DFT results

Q: What does DFT (PBEsol) give for the (001) surface of LaCoO3 (Pnma) (5.4 Å film)?
A: The calculated band gap E_g is 0.0 eV.
In the lab, bulk LaCoO3 (R-3c) shows a band gap of 0.3 eV.